DFT results

1. AlAs₂GaIn₃P₃ [Cm]: PBE ρ_calc 4.505 g/cm3, mean distance to the closest neighbouring atom 2.465 Å, lattice constant a 13.75 Å, b-axis length 4.144 Å, lattice parameter c 10.17 Å, interaxial angle β in the conventional cell 119.6 degrees
2. Cd₃In₃MgZn [P1]: PBEsol ρ_calc 7.396 g/cm3, mean distance to the closest neighbouring atom 3.028 Å, lattice constant a 5.524 Å, b-axis length 8.111 Å, lattice parameter c 8.278 Å, average nearest-neighbor distance around Mg (CN = 12) 3.147 Å
3. HfZrS4 [Pc]: PBEsol ρ_calc 5.710 g/cm3, mean distance to the closest neighbouring atom 2.510 Å, lattice constant a 6.081 Å, b-axis length 5.995 Å, lattice parameter c 6.348 Å, interaxial angle β in the conventional cell 90.19 degrees
4. BiSSbSeTe [P2/m]: PBE+D3(BJ) ρ_calc 6.707 g/cm3, mean distance to the closest neighbouring atom 2.811 Å, lattice constant a 7.140 Å, b-axis length 4.126 Å, lattice parameter c 9.836 Å, interaxial angle β in the conventional cell 103.4 degrees